[HSE06] As2SO6 (P21212): theoretical smallest direct gap = 6.01 eV
[r2SCAN] KGeAs (P63mc): magnetic moment = 0.00 μB per atom
[r2SCAN] Pt2Mo-type MoNi2(110) surface, no spin: surface energy σ = 2.47 J/m^2
[r2SCAN] Mn2FeIr (F-43m): magnetic moment = 0.74 μB per atom
[r2SCAN] ZrMnRh2 (P4/mmm): largest atomic magnetic moment = 4.08 μ_B, volume magnetization μ0M = 0.87 T, magnitude of the spin polarisation P at the Fermi energy = 52 %, energy of the lowest non-ferromagnetic order relative to the ferromagnetic state = 9 meV per magnetic atom
[HSE06] ErBiCl6 (C2) (remark: 4f levels left out): theoretical band-gap energy = 5.05 eV
[r2SCAN] La2SnO5 (Pnma), neutral O vacancy defect, O-rich: E_f = 4.02 eV
[r2SCAN] Y5Ru2 (C2/c), (100) surface: work function = 2.57 eV
[r2SCAN] HoMgIn (P-62m): formation energy from the elements = -0.50 eV per atom
[r2SCAN+rVV10] HgCd2Te2Se (Cm): mass per unit volume = 6.47 g/cm³, decomposition energy (negative if stable) = 23 meV atom⁻¹, cohesion energy = 2.30 eV per atom
[r2SCAN] La2MoO5 (P4/m): r2SCAN electronic dielectric constant = 4.99
[r2SCAN] Sr3MnN3 (P63/m), (10-12) surface: work function = 2.29 eV
[r2SCAN] Ir7Zn (Fm-3m): magnetic moment = 0.00 μB per atom
[r2SCAN] Zr2PdAl2 (Pbam), no spin: average volume per atom = 18.4 Å3/atom
[the study of a defect (r2SCAN+rVV10, against HSE06's band edges)] Ge2SeS (Pmc21), As on Se's site: ΔHf of the defect at EF = E_VBM + Eg/2 in its most favorable growth limit = 0.42 eV
[r2SCAN] Ce2Co12P7(20-21) surface (P-6): surface energy σ = 1.85 J/m^2
[PBEsol] PdAu6 (R-3m): theoretical band-gap energy = 0.00 eV
[r2SCAN+rVV10] AgSbTe (C2/m): surface energy of the most stable facet and termination = 0.29 J/m^2, electron work function for the energetically most favorable surface orientation and termination = 4.49 eV
[DD-RSH-CAM with spin-orbit coupling] BeCdGe2P4 (I-4): theoretical band-gap energy = 1.71 eV
[r2SCAN] GdZnGaGe2 (P3m1): formation energy from the elements = -0.46 eV per atom
[r2SCAN] Sc11Ru4(110) surface (Fm-3m): surface energy σ = 1.58 J/m^2
[r2SCAN] Ga3AlP4 (I-42m): B0 = 88 GPa
[HSE06] In5As3Se3 (Cm), carriers: holes: smallest principal hole effective mass (HSE06) = 0.24 m0, maximum effective mass of holes over all directions with the HSE06 hybrid functional = 2.09 m0, assured DOS mass md* for holes from HSE06 = 0.48 m0, hole Fermi surface complexity factor (HSE06) = 1.4, assured Nv*K* for holes (HSE06) = 1.4, min[E_VB1(k) − E_VB2(k)] for the top two valence bands near the VBM (HSE06) = 0.08 eV
[r2SCAN] InAlO3 (P63/mmc), (10-10) surface: adsorption energy of intact H2 (r²SCAN) = -0.13 eV